* Ag3Al2Te4I [I-4m2]: HSE06 with spin-orbit coupling overall proportion of CBM spin polarization along one axis from HSE06 50 %, HSE06 VBM valley splitting 0.000 meV, direct–fundamental bandgap difference ΔEg in HSE06 with SOC 0.00 eV